Simulation summary

According to a mean-field microkinetic model on rev-vdW-DF2 (worse than guessing on published processes), rhodium thermal ALD on Rh(111), metal precursor [RhCl(CO)2]2, second reactant O2, third reactant CH3OH (doses: 10 Pa for 2 s then 100 Pa for 10 s then 100 Pa for 10 s, with 5 s purges) (remark: this model missed its lab check; the model has no sink for the precursor's carbon, so any that stays limits growth; by-products leave only because the model's crowding weakens their binding; unlimited, CVD-like growth from an endless supply of gas) has a net Rh loading per cycle at T = 400 °C of 280 atoms/nm². According to a mean-field microkinetic model on r2SCAN+rVV10//rev-vdW-DF2 (worse than guessing on published processes), thermal ALD of RhSi on Si-terminated MnP-type RhSi(011) (axes b < a < c) from Rh(Me-amd)(CO)2, then SiH2Cl2 (doses: 10 Pa for 2 s then 100 Pa for 10 s, with 5 s purges, Me-amd: N,N'-dimethylacetamidinate) (remark: this model missed its lab check; growth from the precursor alone may be false; the precursor already loosens a ligand as it lands; the model has no sink for the precursor's carbon, so any that stays limits growth; some by-products' volatility is assumed; unlimited, CVD-like growth from an endless supply of gas, with solid C favoured) has a net Rh loading per cycle at T = 200 °C of 0.59 atoms/nm² and a net Si loading per cycle at T = 200 °C of 0.59 atoms/nm².